With r²SCAN+rVV10 shifted to the HSE06 gap, we obtain for triclinic AuAgKBr6 (#1) a calculated absorption onset relative to the band gap of 0.45 eV, a direct absorption onset at α = 10 μm⁻¹ of 1.60 eV and an ideal solar cell efficiency for a 0.5 μm thick absorber with direct absorption only of 19.9 %.
With r²SCAN+rVV10 shifted to the HSE06 gap, we obtain for K2PtTe2 (Immm) a calculated absorption onset relative to the band gap of 0.87 eV, a direct absorption onset at α = 10 μm⁻¹ of 2.58 eV, an optical absorption coefficient for vertical transitions at a wavelength of 589 nm of 0.34 per μm and an ideal solar cell efficiency for a 0.5 μm thick absorber with direct absorption only of 10.7 %.
Calculations on BaMg2P2 (I4/mmm) with r²SCAN shifted to the HSE06 gap yield a calculated absorption onset relative to the band gap of 0.82 eV, a direct absorption onset at α = 10 μm⁻¹ of 2.81 eV, an optical absorption coefficient for vertical transitions at a wavelength of 589 nm of 0.57 per μm and an ideal solar cell efficiency for a 0.5 μm thick absorber with direct absorption only of 11.2 %.
Calculations on tetragonal Ba4TeSe3 (#139) with r²SCAN+rVV10 shifted to the HSE06 gap yield a calculated absorption onset relative to the band gap of 0.19 eV, a direct absorption onset at α = 10 μm⁻¹ of 3.12 eV, an optical absorption coefficient for vertical transitions at a wavelength of 589 nm of 0.00 per μm and an ideal solar cell efficiency for a 0.5 μm thick absorber with direct absorption only of 7.1 %.